First-principles data

- Cl:Si0.5Ge0.5(100)-(2×1) with both atoms of every dimer singly Cl-terminated, C atom (in C8H24HfN4; bonded to 3 H and N; C-N 1.48 Å; one of 2 alike) of reacted Hf(NMe2)4 (turned into C8H24ClHfN4 (with Cl from the slab, on Si)), coverage 0.82 per nm²: PBEsol ΔSCF on r2SCAN+rVV10 geometries (remark: not checked against measurements; one random arrangement of the alloy; other products may be lower) carbon 1s core-electron binding-energy shift relative to C bonded to 3 H and N in gaseous Hf(NMe2)4, averaged over 8 such atoms -0.44 eV
- metallic silver [Fm-3m], freestanding (111) thin film (t = 0.71 nm), 3 atomic layers, with 6.9 O atoms/nm² adsorbed in an ordered layer on the top face: r2SCAN (remark: magnetic here, unlike the bulk, perhaps spuriously) largest atomic moment, m_max 0.47 μ_B, lowest site magnetic moment (largest moment taken as positive) 0.01 μ_B, sum of local magnetic moments per 7-atom cell 0.68 μ_B